Calculated properties

amorphous Si3N4 with 4.3 F and 4.3 NH per nm², etch step (*N)2(*NH)SiF + COF2(g) → (*N)2SiF2 + *NH(COF) (COF2 breaking the Si-N back bond (to *NH)), at the Si that starts bonded to F at 1.59, N at 1.69, N at 1.80 and N at 1.84 Å, whose 1.69 Å bond breaks, 1.16 nm² cell by HSE06-D3(BJ)//r2SCAN+rVV10 (remark: r2SCAN+rVV10 missed its lab check on barriers; its edge-sharing tetrahedra may be unusually reactive; one patch of a glass that a learned potential made; one site of one small amorphous model; the path runs on past a lower adduct; the surface is metastable, as it has a lower form) => forward barrier from the adsorbed state 2.02 eV, relative TS energy (separated reactants = 0) 1.65 eV, energy barrier for the reverse reaction, starting from an intermediate 1.07 eV, overall forward barrier (maximum energy rise between any two states in reaction order) 2.02 eV
the aqueous cleavage of the Si-N bond of Si(CH3)(NH2)2-NHSiH3 (a cluster model of SiCN) by water (helped by NH3), 3 further explicit waters, etchant at 1 mol/L, associative path by PBE0-D3(BJ)/SMD//B3LYP-D4 (remark: this method missed its lab check) => free energy of the pre-reaction complex with respect to the isolated reactants at 25 °C 10.1 kJ mol⁻¹, Gibbs free energy of the first intermediate (adduct) relative to the separated reactants at 25 °C 71.1 kJ mol⁻¹, Gibbs energy ΔG of the 2nd intermediate (addition complex) relative to the infinitely separated reactants at 25 °C 6.9 kJ mol⁻¹, ΔG(separated reactants → adduct IM3) at 25 °C 43.3 kJ mol⁻¹, G(INT4, adduct) − G(separated reactants) at 25 °C 25.6 kJ mol⁻¹, ΔG(separated reactants → product complex) at 25 °C -23.3 kJ mol⁻¹
H3O⁺-assisted hydrolysis of Si(CH3)3–OH (a cluster mimicking low-k organosilica) at the Si–O bond in water, 3 more waters included explicitly, 1 mol dm⁻³ etchant, proceeds directly with no adduct by PBE0-D3(BJ)/SMD//B3LYP-D4 (remark: this method missed its lab check; probably too high, as the hydronium must stay beside the bond) => free energy of the pre-reaction complex with respect to the isolated reactants at 25 °C 24.7 kJ mol⁻¹, Gibbs energy of the transition state relative to the separated reactants (Si-O forms and Si-O breaks, 25 °C) 73.1 kJ/mol
gaseous BMe2(acac), name: (acetylacetonato)dimethylborane by ωB97M-V//ωB97X-D3(BJ) (remark: not checked against measurements) => ionization energy without geometry relaxation 8.70 eV, adiabatic ionisation energy 8.02 eV, EA_v 0.16 eV, adiabatic electron affinity 0.55 eV, VDE (anion) 0.80 eV